Computed values

- Ru4Rh3 (space group P6_3/m, no. 176): r²SCAN magnetic moment per atom 0.00 μ_B/atom
- Sc3IrCu2 (space group P-3m1, no. 164): r²SCAN magnetic moment per atom 0.00 μ_B/atom
- CeTe2I2 (space group C2/m): r2SCAN+rVV10 (remark: the magnetic order is undecided) magnetic moment per atom 0.00 μ_B/atom
- ZrNbC2 (space group R-3m): r²SCAN magnetic moment per atom 0.00 μ_B/atom
- Ce4OsIr (space group C2/c, no. 15): r2SCAN+rVV10 (remark: the magnetic order is undecided) magnetic moment per atom 0.59 μ_B/atom
- Y16Mo15O46(SO2) (space group P1, no. 1): r2SCAN+U magnetic moment per atom 0.03 μ_B/atom
- Ca3Al2O6 (space group R3, no. 146): HSE06 magnetic moment per atom 0.00 μ_B/atom
- Zr4CN3 (space group Cmmm, no. 65): r²SCAN magnetic moment per atom 0.00 μ_B/atom
- BaGaBi2 (space group C2/c, no. 15): r²SCAN magnetic moment per atom 0.00 μ_B/atom
- C15 CaNi2: OFR2 magnetic moment per atom 0.00 μ_B/atom
- Sr2Pd7ZnP3 (space group I-4m2, no. 119): r²SCAN magnetic moment per atom 0.00 μ_B/atom
- LiCu24Al7 (space group Imm2): r²SCAN magnetic moment per atom 0.00 μ_B/atom